Computed values

Within HSE03+SOC, Au3Ni4In2 (C2/m, #12) (+2% (001) biaxial strain) is found to have a density of states within about 0.2 eV of the Fermi energy of 0.403 states/eV per atom.
UPt2Al3 (P6/mmm, #191) was studied in HISS (remark: not the ground state), where its density of states within about 0.2 eV of the Fermi energy equals 0.282 states/eV per atom, its spin polarization near EF equals -20.00 % and its largest atomic spin magnetic moment equals 2.566 Bohr magnetons.